Calculated properties

Task: estimate the r2SCAN result for trigonal strontium lanthanum gold antimonide (SrLaAu2Sb2) (space group P-3m1, No. 164).
Answer: formation energy -1.04 eV/atom

Task: estimate the r2SCAN result for tetragonal intermetallic Ni2SnIn (space group P4/mmm, No. 123).
Answer: softest optical mode frequency at q = 0 (negative if unstable) 42.16 cm⁻¹

Q: What does PET-OMAD-S (machine-learned potential) give for orthorhombic titanium niobium molybdenum nitride (TiNb2MoN4) (space group Pmm2, No. 25)?
A: The bulk modulus K is 298 GPa.

Q: What does r2SCAN give for rhombohedral magnesium cyanamide (space group R-3m, No. 166) (biaxial ε_∥ = -2%, (0001) plane)?
A: The out-of-plane strain ε_⊥ for the (0001) orientation is 0.591 %.

Q: What does HSE12 give for NbMo2W (space group Ama2)?
A: The calculated bandgap is 0.00 eV.

Task: estimate the PBEsol result for tetragonal Ga2ZnGeN4 (space group I-42m, No. 121) (biaxial ε_∥ = +3%, (001) plane).
Answer: volume 11.6 Å^3/atom

Task: estimate the HISS+SOC result for monoclinic lanthanum gallium selenide (LaGaSe2) (space group P2_1, No. 4).
Answer: Debye temperature derived from elastic moduli 276.3 K

Task: estimate the MS1 result for monoclinic intermetallic Sr6Ag3AlSn2 (space group C2, No. 5) (+1% axial strain in the [001] direction).
Answer: density of states within about 0.4 eV of the Fermi energy 0.684 states/eV per atom

Task: estimate the HSE06 result for Cd4SSe3 (space group Pm) (+1.6% biaxial strain in the (001) plane, other dimensions held).
Answer: average nearest-neighbour interatomic distance 2.632 Å, shortest S–X distance (X in the first shell) 2.584 Å and first-shell S bond distance (max.) 2.610 Å

Q: What does GFN1-xTB (tight binding) give for tetragonal B3N2P (space group I-4m2, No. 119) (-0.8% axial strain in the [110] direction)?
A: The calculated smallest valence-to-conduction band gap at the same k-point is 3.932 eV.

Q: What does r²SCAN-L give for MgHfPd2 (space group Fm-3m) (+1% biaxial strain in the (111) plane)?
A: The volume is 17.3 Å^3/atom.

Q: What does r²SCAN+D4 give for Rb2CdF2Cl2 (space group I4/mmm)?
A: The volume is 23.5 Å^3/atom.